Simulation summary

Task: estimate the r²SCAN+rVV10 result for Y₄Sb₃S (Cmmm).
Answer: total DOS at the Fermi energy calculated with SOC 0.24 per eV per atom

Q: What does r²SCAN give for Ti2NiZn (P4/mmm)?
A: The position of the reflectivity dip is 460 nm and the reflectance at the dip is 46 %.